First-principles data

Compound, Space group, Case, Method, Result
monoclinic CaCr2O6, "C2/m, #12", -, r2SCAN meta-GGA, average distance between Cr and its 5 nearest neighbours 1.807 Å
delafossite cuprous aluminate, "R-3m, #166", "germanium dopant on a copper site (Ge_Cu), 1 out of 7", r2SCAN meta-GGA, "unit cell dimension a 2.839 Å; lattice constant c 17.23 Å; ⟨d_NN⟩ (dopant site, 2-fold coordination) 2.053 Å; ΔV_atom/V_atom 1.255 %"
rhombohedral Hf4Zr3Ti3CuRh, "R3m, #160", -, r2SCAN meta-GGA, mass density 9.169 g/cm^3; average distance from each atom to its closest neighbor 2.724 Å; unit cell dimension a 5.739 Å; lattice constant c 24.72 Å; average distance between Rh and its 6 nearest neighbours 2.636 Å; average distance between Cu and its 6 nearest neighbours 2.653 Å
tetragonal Ti2Ni9Sb, "P4/mmm, #123", "neutral nickel monovacancy (V_Ni) (site 2 of 4), cell size N_atoms = 48", r2SCAN meta-GGA, density of states within about 0.4 eV of the Fermi energy 0.493 states/eV per atom